DFT results

Compound & System & Method & Remark & Transition level above valence band of 4H-SiC (+3/+1) [eV] & Transition level above valence band of 4H-SiC (+1/-1) [eV] \\
\hline
O on C's site with added H near the interface of nitrided SiO2 on the polar faces of 4H-SiC & 0.9 Å into the 4H-SiC from interface 1, the Si face, (0001), of 4H-SiC against nitrided SiO2 & HSE & one site in one model; this method missed its lab check & 0.71 & 2.76 \\